DFT results

According to r²SCAN, C1 Fe2 Ga1 Sc1 (space group No. 63) has a calculated VBM–CBM gap of 0.0 eV. At the r²SCAN level, Cu1 O6 Sr2 Ta1 (space group No. 12) shows an elastic modulus c11 of 160 GPa, an elastic modulus c12 of 90.0 GPa, an elastic modulus c13 of 68.2 GPa, an elastic modulus c22 of 292 GPa, an elastic modulus c23 of 107 GPa and an elastic modulus c33 of 287 GPa. According to r2SCAN shifted to the HSE06 gap, Cu1 Ga2 Li1 S4 (space group No. 82) has a RI at 589 nm (polarization ⊥ c) of 2.48 and a refractive index for 589 nm light polarised parallel to the c-axis of 2.46. At the r²SCAN level, Ni2 Rh1 Ti2 (space group No. 127) shows a L* of 78, an a* (CIELAB colour) of 0.00, a CIELAB yellow-blue coordinate b* of -5 and a CIELAB chroma C* of 5. According to r²SCAN, Hf1 Mo1 Ta4 (space group No. 12) has a Hf 5d partial density of states at the Fermi level per eV per Hf atom of 1.13, a Ta 5d partial density of states at the Fermi level per eV per Ta atom of 1.02 and a Mo 4d partial density of states at the Fermi level per eV per Mo atom of 0.57. According to r²SCAN, In1 Ir2 Rh1 Sn2 Y3 (space group No. 38) has a mean ε2 over 800–2500 nm (interband only, no Drude term) of 28. According to r²SCAN, Nb2 Rh1 Zr2 (space group No. 139) has a real part ε_1 of the complex permittivity for 633 nm light of -6.2 and an imaginary dielectric function ε_2(633 nm) of 27. At the r²SCAN level, F8 O1 Pa2 (space group No. 12) shows an average net Bader charge per Pa atom of 3.27 e, an average net Bader charge per O atom of -1.07 e and an average net Bader charge per F atom of -0.68 e.